Crystal & Symmetry & Case & Method & Remark & Result & experiment \\
\hline
CdI2-type silicon disulfide & - & applied [0001]–[1$\bar{1}$00] shear of +4.5% & rev-vdW-DF2 & - & E(ε) − E(0) 1.123 meV atom⁻¹; shearing stress 0.394 GPa & - \\
Fe3Co4Ni3 & P3m1 & - & r2SCAN meta-GGA & - & ρ$_{calc}$ 8.710 g cm⁻³; average nearest-neighbor distance ⟨d$_{NN}$⟩ 2.466 angstrom; lattice parameter along the a axis 2.488 angstrom; unit-cell edge length c 20.61 angstrom; mean bond length between the Ni site and its 12 nearest neighbours 2.485 angstrom & - \\
AlCaNi$_{2}$ & P4/mmm & - & DFT (PBEsol) & - & lowest zone-center optical phonon frequency (negative if imaginary) 139.7 cm-1 & - \\
MoPt$_{2}$W & P4/mmm & - & DFT (PBEsol) & - & Debye temperature derived from elastic moduli 397.5 K & - \\
Co$_{4}$Ge$_{4}$NbTi$_{2}$ & Immm & - & r2SCAN meta-GGA & - & density of electronic states g(E) within roughly 0.4 eV on either side of the Fermi level 0.676 states/eV per atom & - \\
Hg$_{2}$SSnTe$_{2}$ & P3m1 & - & DFT (PBEsol) & - & ΔH$_{f}$ -0.2 eV per atom & - \\
GaIn$_{3}$P$_{2}$Sb$_{2}$ & Pm & - & DFT (PBEsol) & - & ρ$_{calc}$ 5.253 g cm⁻³; average nearest-neighbor distance ⟨d$_{NN}$⟩ 2.575 angstrom; lattice parameter along the a axis 7.447 angstrom; lattice constant b 4.295 angstrom; unit-cell edge length c 7.537 angstrom; conventional unit cell angle β 109.3 ° & - \\
Ba2IrN6 & Fm-3m & - & MS-PBEl & - & ΔH$_{f}$ 1.3 eV per atom & - \\
AlCu$_{2}$ & Immm & - & DFT (PBEsol) & - & average volume per atom 12 Å3/atom & - \\
C14H20AgF12N2O2 & P2/c & - & rVV10 & - & Voigt–Reuss–Hill shear modulus 5.90 GPa; VRH Young's modulus 14.87 GPa; ν$_{H}$ 0.260 & - \\
CoGePt$_{3}$Si$_{3}$ & Pm & (010) in-plane biaxial strain of -0.8% & WC & - & density of electronic states g(E) within roughly 0.2 eV on either side of the Fermi level 0.289 states/eV per atom & - \\
CN$_{2}$OSe$_{2}$ & P2$_{1}$2$_{1}$2$_{1}$ & external pressure of 2 GPa & SCAN & - & computed minimum direct band gap 1.076 eV & - \\
Li2SnF6 & P-31m & - & HSE06 hybrid DFT & - & ρ$_{calc}$ 4.189 g cm⁻³; average nearest-neighbor distance ⟨d$_{NN}$⟩ 1.992 angstrom; lattice parameter along the a axis 4.963 angstrom; unit-cell edge length c 4.582 angstrom; mean bond length between the Li site and its 6 nearest neighbours 2.024 angstrom & a = 4.95, c = 4.56 Å (α, Li2ZrF6 type, low-temperature phase) \\
CuPt-ordered AsIn$_{2}$Sb & - & - & DFT-LDA & - & density of electronic states g(E) within roughly 0.2 eV on either side of the Fermi level 0.047 states/eV per atom & - \\
Ti3InN & Pm-3m & -1% biaxial strain in the (001) plane & PET-OMat-S (machine-learned potential) & - & average volume per atom 15 Å3/atom & - \\
BrISn & Pnma & same cell size and shape as SnClI & optB88-vdW & - & harmonic mean of the directional hole effective masses 0.485 mₑ & - \\
S$_{2}$SeZn$_{3}$ & P6$_{3}$mc & external pressure of 2 GPa & evGW0@r2SCAN & - & computed E$_{g}$ 3.3 eV & - \\
Mo$_{3}$S$_{6}$Se$_{2}$W & Imm2 & external pressure of 1 GPa & optB88-vdW & - & harmonic mean of the directional hole effective masses 0.748 mₑ & - \\
LaZnPO & R-3m & - & MACE-MPA-0 (machine-learned potential) & - & c$_{44}$ 46.34 GPa; ν$_{H}$ 0.297; v$_{L}$ (polycrystal) 5.482 km/s; speed of sound (shear waves, polycrystal) 2.943 km/s; Debye temperature derived from elastic moduli 369.1 K & - \\
MoNb$_{4}$Si$_{3}$ & I4/mcm & - & SevenNet-l3i5 (machine-learned potential) & - & c$_{44}$ 59.55 GPa; ν$_{H}$ 0.318; v$_{L}$ (polycrystal) 6.377 km/s; speed of sound (shear waves, polycrystal) 3.294 km/s; Debye temperature derived from elastic moduli 436.2 K & - \\
PtS$_{8}$SnTi$_{2}$ & P2/m & - & r2SCAN+D3(BJ) & - & average volume per atom 20 Å3/atom & - \\
CaCu3O4 & Cmmm & -1.5% uniaxial strain along [010], other dimensions held & r2SCAN meta-GGA & - & average nearest-neighbor distance ⟨d$_{NN}$⟩ 1.976 angstrom; shortest O–X distance (X in the first shell) 1.903 angstrom; largest O–ligand distance in the first coordination shell 1.923 angstrom & - \\
CsO$_{4}$RbW & I$\bar{4}$ & - & SCAN+rVV10 & - & average volume per atom 30 Å3/atom & - \\
CGe$_{2}$Mn$_{2}$Zr$_{2}$ & I4/mmm & - & DFT (PBEsol) & - & Voigt–Reuss–Hill shear modulus 105.6 GPa; VRH Young's modulus 264.5 GPa; c$_{11}$ 347.6 GPa; c$_{12}$ 141.2 GPa; c$_{13}$ 70.58 GPa; c$_{33}$ 347.2 GPa & - \\
Cu$_{4}$Ga$_{4}$HfPd$_{4}$Ti$_{2}$Zr & I$\bar{4}$2m & external pressure of 7.5 GPa & OFR2 & - & density of electronic states g(E) within roughly 0.4 eV on either side of the Fermi level 0.414 states/eV per atom & - \\
Mg4NiSTe4 & I-4 & - & PBEsol+DMFT & - & largest long-lived d-shell local moment in the paramagnetic state 0.763 Bohr magnetons; maximum equal-time d-shell moment 1.089 Bohr magnetons; quasiparticle mass enhancement 1.644 & - \\
NbV$_{5}$ & Cmmm & (001) in-plane biaxial strain of -1.5% & HSE06 hybrid DFT & - & density of electronic states g(E) within roughly 0.2 eV on either side of the Fermi level 1.189 states/eV per atom; E(ε) − E(0) 5.319 meV atom⁻¹; average in-plane stress (σ$_{xx}$ + σ$_{yy}$)/2 (tensile > 0) -4.213 GPa & - \\
CaSr$_{4}$Zn & P4/mmm & - & r2SCAN meta-GGA & - & average volume per atom 45 Å3/atom & - \\
mercury tungstate (HgWO$_{4}$) & I4$_{1}$/a & - & WC & doubtful: it includes the strain energy of another functional's geometry & ΔH$_{f}$ -1.7 eV per atom & HgWO4 (C2/c): formation enthalpy -937 kJ/mol (298 K) \\
NbPt2Al3 & P4/mmm & - & r2SCAN meta-GGA & - & density of electronic states g(E) within roughly 0.2 eV on either side of the Fermi level 0.397 states/eV per atom; Voigt–Reuss–Hill shear modulus 57.32 GPa; VRH Young's modulus 155.8 GPa; c$_{11}$ 239.0 GPa; c$_{12}$ 147.8 GPa; c$_{13}$ 163.4 GPa & - \\
HgMgSe$_{5}$Zn$_{3}$ & Imm2 & - & WC & - & ΔH$_{f}$ -0.7 eV per atom & - \\
GeSeSnTe & R3m & (10$\bar{1}$0) in-plane biaxial strain of -1% & mBEEF & - & average volume per atom 27 Å3/atom & - \\